crystal & space group & system & method & calculated energy gap [eV] \\
\hline
Ca3RhIn3Ge2 & - & (10-10) film, about 13 Å thick (on the ordered crystal's own axes), with Ba for the outermost Ca & optPBE-vdW & 0.00 \\
La2In & No. 62 & - & HSEsol & 0.00 \\
Fe2NiTe2 & No. 72 & - & PBEsol+DMFT & 0.00 \\
PtAuAg2(11-20) & No. 187 & d_slab = 4.2 Å & DFT (PBEsol) & 0.00 \\
LaRh2SbAs & No. 129 & - & HSE06 hybrid DFT & 0.00 \\
Rb2MgCl2Br2(100) & No. 139 & d_slab = 5.0 Å & HSE06 hybrid DFT & 5.24 \\
MgTl2SiTe4(100) & No. 121 & d_slab = 16.7 Å & DFT-LDA & 0.71 \\
Sc2Co2RhSn2 & No. 8 & - & HSE06 hybrid DFT & 0.00 \\